1. ZrAu₄ (I4/mmm): r²SCAN+D3(BJ)-ATM (remark: doubtful: a reported test of magnetic order or of stability may not show what is said of it) DOS within ~0.4 eV of EF 0.468 states/eV per atom